When a (001) film of CrPd4 (about 8 Å thick, with V for the outermost Cr) is calculated with DFT-r2SCAN, the magnetic moment is 0.58 Bohr magnetons per atom.
We ran rev-vdW-DF2 on Ca$_{4}$Ag$_{4}$Te$_{4}$I$_{3}$Cl (No. 8) and found that its harmonic mean of the directional hole effective masses is 0.513 m₀.
When a neutral Au-on-Ru antisite in Sc3Ru2Au (P4/mmm) (24-atom cell) is calculated with DFT-HSE06, the N(E) within ~0.4 eV of E$_{F}$ is 0.365 states/eV per atom.
When a (100)-oriented film of RuCoNiAl (thickness ~7 Å, Pt replacing the outermost Al atoms) is calculated with DFT-PBEsol, the magnetic moment is 0.74 Bohr magnetons per atom.